Computed values

DFT (r2SCAN) predicts that In2LaCa in P4/mmm has a ρ × λ (worst axis) of 22.8 ×10⁻¹⁶ Ω m². DFT (r2SCAN) gives Sn2Au4MgLa in R-3m a ρ × λ (worst axis) of 27.0 ×10⁻¹⁶ Ω m². DFT (r2SCAN) gives RuMn3S6 in R-3 a ρ × λ (worst axis) of 41.9 ×10⁻¹⁶ Ω m² and a degree of transport spin polarisation of 100 %. DFT (r2SCAN) gives MnWB in Pnma a ρ × λ (worst axis) of 24.7 ×10⁻¹⁶ Ω m² and a degree of transport spin polarisation of -18 %.